- Ruddlesden–Popper Sr3Fe2O5F2: hybrid DFT (HSE06) mean atomic volume 13.5 Å³ per atom
- BaMn3S4 (space group Pbcm): DFT (r2SCAN) mean atomic volume 25.4 Å³ per atom
- copper iron aluminum telluride Cu2FeAlTe4 (space group P-4m2, No. 115): hybrid DFT (HSE06) mean atomic volume 27.3 Å³ per atom
- MgInO2 (space group Pmmn): DFT (r2SCAN) mean atomic volume 14.5 Å³ per atom
- YNiHfN3 (space group Cmcm): DFT (r2SCAN) mean atomic volume 11.7 Å³ per atom
- Mg3O2(TeO3) (space group Pmn21): r²SCAN+rVV10 mean atomic volume 12.4 Å³ per atom
- platinum carbide Pt3C (space group P-3m1, No. 164): DFT (r2SCAN) mean atomic volume 12.9 Å³ per atom
- ruthenium iridium oxide RuIrO5 (space group Cmc2_1, No. 36): r²SCAN+rVV10 mean atomic volume 11.1 Å³ per atom